Calculated properties

- the third transition state in the aqueous cleavage of the Si-C bond of SiF3-CH2NH2 (a cluster model of a low-k film, as made or after a plasma) by F⁻, 3 further explicit waters, etchant at 1 mol/L, associative path; at this point: Si-C breaks and 3 H transfers: ωB97M-V/SMD//B3LYP-D4 WBI(Si–C_leaving) 0.12, IAO-derived charge of the silicon center 2.00 e, leaving-carbon IAO charge -0.66 e